{"formula": "C on O's site with added H near the interface of amorphous SiO2 on β-Ga2O3(-201)", "case": "3.2 Å on the β-Ga₂O₃ side of interface 1", "xc": "HSE06", "remark": "one site in one model; includes a wider rearrangement of the stack; an unsure charge correction; its depth differs with its charge; the passivant doesn't stay bonded at the defect; not checked against measurements", "binding energy (positive if bound) relative to interstitial H 5.2 Å into the β-Ga2O3 (Fermi level at the VBM of β-Ga2O3) [eV]": 2.35}